Computed values

| crystal | symmetry | system | theory | result |
|---|---|---|---|---|
| Ni3Cu3S8 | R-3m | neutral interstitial Ni, 28-atom supercell, elemental reference states | PET-OMat-S (machine-learned potential) | formation energy -0.1 eV |
| Cd3Hg2SeTe4 | R3m | - | PET-OMAD-S (machine-learned potential) | K_0 42 GPa |